With r2SCAN meta-GGA, we obtain for AsP2 (space group Cmc21) a crystal density of 3.04 g cm⁻³ and a cohesive energy of 3.18 eV/atom.